Simulation summary

HSE06 ΔSCF on r²SCAN+rVV10 geometries predicts that an N atom (in C4H12N2Si; bonded to 2 C and Si) of reacted SiH(NMe2)3 (split into C4H12N2Si (on Ga and O), H (on Ga) and C2H6N (on Ga)) on bare (010)-oriented β-Ga<sub>2</sub>O<sub>3</sub> surface (θ = 0.73 nm⁻²) (remark: its lab check passed, but had no case like this; the surface is metastable, as it has a lower form; other products may be lower) has a binding energy E<sub>b</sub> of the nitrogen 1s level with respect to the vacuum level of the surface without adsorbates (calibrated to one measured line) of 404.59 eV.

HSE06 ΔSCF on r²SCAN+rVV10 geometries predicts that an N atom (in C6H14N; bonded to 2 C, and to Ti of the surface) of the adsorbed product of the step SiH3(NiPr2) → SiH3* + NiPr2* on bare (110) surface of rutile TiO<sub>2</sub> (θ = 0.87 nm⁻²) (remark: its lab check passed, but had no case like this; the product may have lower forms) has a binding energy E<sub>b</sub> of the nitrogen 1s level with respect to the vacuum level of the surface without adsorbates (calibrated to one measured line) of 403.35 eV.

r²SCAN ΔSCF on r²SCAN+rVV10 geometries gives an N atom (bonded to 2 C and Hf) of intact adsorbed HfCp(NMe2)3 on HfO<sub>2</sub>(001) (monoclinic, clean surface) (θ = 0.95 nm⁻²) (remark: its lab check passed, but had no case like this; the surface is metastable, as it has a lower form; partly dissociated, with a bond stretched by over 18%; a bond of the surface opens) a binding energy E<sub>b</sub> of the nitrogen 1s level with respect to the vacuum level of the surface without adsorbates (calibrated to one measured line) of 402.59 eV.

PBEsol ΔSCF on r²SCAN+rVV10 geometries gives an N atom (bonded to 2 H and C, and to Al of the surface; donating 2 H bonds to F) of intact adsorbed aniline on AlN(0001) with 3/4 ML of F (1 ML = one per top-layer Al atom) (θ = 1.00 nm⁻²) (remark: its lab check passed, but had no case like this; the slab has an unscreened polarization field; the slab's own field lowers the top's lines by roughly 0.55 eV against the substrate's; a bond of the surface opens) a binding energy E<sub>b</sub> of the nitrogen 1s level with respect to the vacuum level of the surface without adsorbates (calibrated to one measured line) of 406.92 eV and a N 1s binding energy shift relative to the substrate peak of 3.45 eV.

PBEsol ΔSCF on r²SCAN+rVV10 geometries gives an N atom (in C6H18MoN3; bonded to 2 C and Mo; accepting an H bond from O; one of 3 alike) of the adsorbed product of the step O-H* + Mo(NMe2)4 → O-Mo(NMe2)3* + HNMe2 on (101) surface of α-cristobalite SiO<sub>2</sub> with a single-silanol density of 4.9 nm⁻² (θ = 0.61 nm⁻²) (remark: its lab check passed, but had no case like this; the product may have lower forms) a binding energy E<sub>b</sub> of the nitrogen 1s level with respect to the vacuum level of the surface without adsorbates (calibrated to one measured line) of 403.98 eV.

HSE06 ΔSCF on r²SCAN+rVV10 geometries predicts that an N atom (bonded to H and 2 C, and to Zr of the surface) of intact adsorbed HNMe2 on ZrO<sub>2</sub>(-111) (monoclinic, clean surface) (θ = 0.75 nm⁻²) (remark: its lab check passed, but had no case like this) has a binding energy E<sub>b</sub> of the nitrogen 1s level with respect to the vacuum level of the surface without adsorbates (calibrated to one measured line) of 405.13 eV.

r²SCAN ΔSCF on r²SCAN+rVV10 geometries gives a surface N atom (bonded to 5 Ta, and to Ti of the adsorbate; 0.6 Å below the adsorbate-free surface's top heavy atom) beside intact adsorbed TiCl4 on clean, distorted cubic TaN(100) surface (θ = 0.65 nm⁻²) (remark: its lab check passed, but had no case like this; the thin slab distorts; the surface is metastable, as it has a lower form; the slab is probably too thin, so it may be 0.4 eV off) a N 1s BE (vs. E<sub>F</sub>, one-point calibration to experiment) of 398.08 eV, a N 1s binding energy shift relative to the substrate peak of -0.34 eV, a N 1s CLS in the initial-state approximation, relative to the substrate peak of -0.41 eV and a final-state contribution to the N 1s core-level shift relative to the substrate peak of 0.07 eV.

PBEsol ΔSCF on r²SCAN+rVV10 geometries gives an N atom (in C2H6N; bonded to 2 C, and to Ti of the surface) of the adsorbed product of the step Zr(NMe2)4 → Zr(NMe2)3* + NMe2* on bare TiN(100) (coverage 0.86 per nm²) (remark: its lab check passed, but had no case like this; the program warned about the relaxation's electronic state; the product may have lower forms; the hole is probably overscreened in this small cell) a N 1s BE (vs. E<sub>F</sub>, one-point calibration to experiment) of 398.06 eV and a N 1s binding energy shift relative to the substrate peak of 0.62 eV.

PBEsol ΔSCF on r²SCAN+rVV10 geometries predicts that a surface N atom (bonded to 3 Si; 0.4 Å below the adsorbate-free surface's top heavy atom) beside reacted CHF3 (split into CHF (on N) and 2 × F (on Si)) on bare (0001)-oriented β-Si<sub>3</sub>N<sub>4</sub> surface (θ = 0.67 nm⁻²) (remark: its lab check passed, but had no case like this; the surface is metastable, as it has a lower form; other products may be lower) has a binding energy E<sub>b</sub> of the nitrogen 1s level with respect to the vacuum level of the surface without adsorbates (calibrated to one measured line) of 403.48 eV and a N 1s binding energy shift relative to the substrate peak of 0.67 eV.

RPBE ΔSCF on r²SCAN+rVV10 geometries gives an N atom (bonded to 2 C and Zr, and to Ru of the surface; one of 3 alike) of intact adsorbed Zr(NEtMe)4 on bare Ru(0001) (coverage 0.63 per nm²) (remark: its lab check passed, but had no case like this) a N 1s BE (vs. E<sub>F</sub>, one-point calibration to experiment) of 398.55 eV.

PBEsol ΔSCF on r²SCAN+rVV10 geometries predicts that an N atom (in H3N2; bonded to 2 H and N, and to Cu of the surface) of the adsorbed product of the step N2H4 → NHNH2* + H* (N2H4 dissociates at a bond to H) on bare Cu(111) slab (θ = 1.14 nm⁻²) (remark: the product may have lower forms) has a N 1s BE (vs. E<sub>F</sub>, one-point calibration to experiment) of 400.26 eV.

RPBE ΔSCF on r²SCAN+rVV10 geometries predicts that an N atom (bonded to 2 C and Ta, and to Si of the surface) of intact adsorbed Ta(NtBu)(NEt2)3 on pristine (010) facet of Pnma NiSi (smallest lattice constant b) (θ = 0.44 nm⁻²) (remark: its lab check passed, but had no case like this; the thin slab distorts; the surface is metastable, as it has a lower form) has a N 1s BE (vs. E<sub>F</sub>, one-point calibration to experiment) of 399.26 eV.

HSE06 ΔSCF on r²SCAN+rVV10 geometries predicts that an N atom (in C3HCoNO4; bonded to H, O and Co, and to Si of the surface) of reacted Co(CO)3(NO) (turned into C3HCoNO4 (with H from the slab, on Si)) on Si(100)-(2×1), with one OH and one H on each dimer, and every OH on the same side of the row (coverage 0.85 per nm²) (remark: its lab check passed, but had no case like this; the surface is metastable, as it has a lower form; other products may be lower; less sure, as electrons probably drifted into a level that the hole pulls down) has a binding energy E<sub>b</sub> of the nitrogen 1s level with respect to the vacuum level of the surface without adsorbates (calibrated to one measured line) of 404.69 eV.

r²SCAN ΔSCF on r²SCAN+rVV10 geometries predicts that an N atom (in C12H33HfN4; bonded to H, 2 C and Hf) of reacted Hf(NEtMe)4 (turned into C12H33HfN4 (with H from the slab, on Ga and O)) on amorphous InGaZnO<sub>4</sub> bearing 6.9 OH groups per square nanometer (θ = 0.43 nm⁻²) (remark: its lab check passed, but had no case like this; one small patch, and a learned potential made the glass; the surface is metastable, as it has a lower form; other products may be lower) has a binding energy E<sub>b</sub> of the nitrogen 1s level with respect to the vacuum level of the surface without adsorbates (calibrated to one measured line) of 404.42 eV.